DFT results

Crystal, Space group, System, Theory, Remark, Result
monoclinic Co8Pt3, C2/m, -, the RPA on formation and cohesion (on r2SCAN's orbitals), from ferromagnetic hcp Co, RPA-calculated E_form -0.113 eV atom⁻¹
orthorhombic CsCu5S3, Pmma, -, DFT-r2SCAN, -, G 17 GPa; Young's modulus of elasticity 44 GPa
NiTeO3, Pnma, -, r2SCAN+U+rVV10, -, density 6.74 g/cc; energy relative to competing phases 25 meV per atom
tetragonal silver zinc tin sulfide, I-42m, (001)-oriented surface, r2SCAN+rVV10, -, ionisation energy 5.29 eV
cubic IrSbTe, P2_13, -, HSE06+D3, -, volume 21.1 Å3/atom
B20 osmium monosilicide, -, (201)-oriented surface, DFT-r2SCAN, -, specific surface energy 2.42 J/m2
Fe2MoAl, Fm-3m, (331) surface, DFT-r2SCAN, -, vacuum work function 4.43 eV
orthorhombic silicon monoselenide, Cmc2_1, -, diffusion Monte Carlo on cohesion (with LDA's fixed nodes), -, E_coh (DMC) 3.95 eV atom⁻¹
monoclinic NaYMgWO6, P2_1, -, DFT-r2SCAN, -, volume 11.4 Å3/atom
LiMgNiIn, F-43m, -, DFT-r2SCAN, -, density 5.45 g/cc; energy relative to competing phases -6 meV per atom; electronic DOS g(EF) 0.39 per eV per atom
monoclinic Si(PO4)(OH), P2_1/c, -, DFT-HSE06, -, calculated minimum vertical gap between the valence and conduction bands 8.10 eV
orthorhombic Cr2Rh3, Cmcm, -, DFT-r2SCAN, -, calculated band gap 0.00 eV